rubidium lithium iron fluoride (Rb2LiFeF6) (Fm-3m, cubic) was studied in PBEsol+U, where its largest local spin magnetic moment μ_spin equals 4.263 μB.
Within WC, potassium gold cobalt oxide (K2AuCoO4) (Pm, monoclinic) is found to have a largest local spin magnetic moment μ_spin of 1.509 μB.
Within r2SCAN+rVV10, calcium chromium hafnium oxide (CaCr2HfO6) (R3, rhombohedral) is found to have a largest local spin magnetic moment μ_spin of 2.504 μB.
Within r2SCAN+SOC, gadolinium tin oxide (GdSnO) (P4/nmm, tetragonal) is found to have a largest local spin magnetic moment μ_spin of 6.732 μB and a largest single-atom μ_orb (magnitude) of 0.003 μB.
scandium nickel bromide (Sc7NiBr12) (R-3, rhombohedral) was studied in EV93, where its largest local spin magnetic moment μ_spin equals 0.548 μB.
Within LDA, vanadium titanium oxide (V2Ti2O7) (P-1, triclinic) is found to have a largest local spin magnetic moment μ_spin of 1.999 μB.
Cs4Fe4TeI15 (P1, triclinic) was studied in r2SCAN (remark: not the ground state), where its largest local spin magnetic moment μ_spin equals 3.689 μB.
Within HSE06, a neutral antimony vacancy in barium gold antimonide (Ba2AuSb) (Fm-3m, cubic) (32-atom simulation cell) is found to have a largest local spin magnetic moment μ_spin of 0.017 μB.
Within LDA, Na2MnSiSe4 (P-4, tetragonal) is found to have a largest local spin magnetic moment μ_spin of 4.609 μB.
A (010) film of CdNiF4 (about 10 Å thick ({110} on the underlying tetragonal axes), with H for the outermost F) was studied in HSE06, where its largest local spin magnetic moment μ_spin equals 1.794 μB.
Within LDA, a neutral aluminum vacancy in a sheet of AlOCl (24-atom simulation cell) is found to have a largest local spin magnetic moment μ_spin of 0.499 μB.
europium hafnium oxide (Eu2Hf2O7) (Fd-3m, cubic) was studied in HSE06, where its largest local spin magnetic moment μ_spin equals 5.975 μB.
Li2UBr6 (P-31c) was studied in rVV10 (remark: not the ground state), where its largest local spin magnetic moment μ_spin equals 1.940 μB.
A (11-20)-oriented surface of francium osmium fluoride (FrOsF6) (R-3, rhombohedral) (thickness t = 4.0 Å) was studied in PBEsol, where its largest local spin magnetic moment μ_spin equals 1.583 μB.
vanadium oxide (V5O12) (P1, triclinic) was studied in r2SCAN, where its largest local spin magnetic moment μ_spin equals 0.626 μB.
Within r2SCAN+rVV10, tantalum at the nickel position in wolframite-type NiMoO4 (P2/c, monoclinic) (1 out of 4) (remark: not the ground state) is found to have a largest local spin magnetic moment μ_spin of 1.575 μB.
Within HSE06, a (001)-oriented surface of K2NiF4-type K2CoF4 (thickness t = 6.5 Å) is found to have a largest local spin magnetic moment μ_spin of 2.766 μB.
Within r2SCAN+rVV10, a neutral nitrogen-on-carbon antisite (site 1 of 2) in K3ReC4N4O2 (P-1, triclinic) (28-atom simulation cell) (remark: doubtful: the result may have an error that comes from the set-up or the analysis) is found to have a largest local spin magnetic moment μ_spin of 0.143 μB.
Within r2SCAN+rVV10, CrPO5 (P4/n, tetragonal) is found to have a largest local spin magnetic moment μ_spin of 0.880 μB.
Within vdW-DF2, Cs4CrSe2S2 (C2, monoclinic) is found to have a largest local spin magnetic moment μ_spin of 1.834 μB.
Within PBEsol+U, Cu2NiSnO4 (P2/m) is found to have a largest local spin magnetic moment μ_spin of 1.777 μB.
Within r2SCAN+rVV10, rubidium magnesium manganese fluoride (Rb2MgMnF6) (Fm-3m, cubic) is found to have a largest local spin magnetic moment μ_spin of 4.434 μB.
Within PBEsol, Co2P2O7 (P21/c, monoclinic) (remark: not the ground state) is found to have a largest local spin magnetic moment μ_spin of 2.538 μB.
A neutral P vacancy (site 2 of 3) in GaAl5P6 (P-4m2) (48-atom cell) was studied in TASK, where its largest local spin magnetic moment μ_spin equals 0.065 μB.